formula, system, theory, remark, F 1s core-level shift with respect to F bound to another F in gaseous F2 [eV]
fluorinated monoclinic HfO2(001) with 7.6 × 10¹⁴ bridging F atoms/cm², "F atom (bonded to 2 Hf of the surface) of reacted F2 (split into 2 × F (on Hf)), θ = 0.95 nm⁻²", PBEsol ΔSCF on r²SCAN+rVV10 geometries, "not checked against measurements; one of several forms of this termination; the surface is metastable, as it has a lower form; other products may be lower", -5.77